DFT results

crystal	symmetry	system	functional	remark	result
triclinic In$_{4}$Ga$_{2}$As$_{3}$Sb$_{3}$	P1	neutral In antisite on the As site (site 3 of 3), 36-atom supercell	LDA	-	computed HOMO-LUMO gap 0.000 eV
Ca4Mg2Co3Rh	C2	-	PBEsol	-	B$_{0}$ 59 GPa
Co4SiGe3	Cm	-	r2SCAN	-	crystallographic density D$_{x}$ 8.001 g/cc; mean distance to the closest neighbouring atom 2.359 Å; lattice constant a 11.25 Å; lattice constant b 3.739 Å; c-axis length 4.844 Å; cell angle beta (conventional cell) 101.0 °
Sn3AsTe2	I4/mmm	-	MACE-MPA-0 (machine-learned potential)	without LO-TO splitting	ω$_{max}$(Γ) 134 1/cm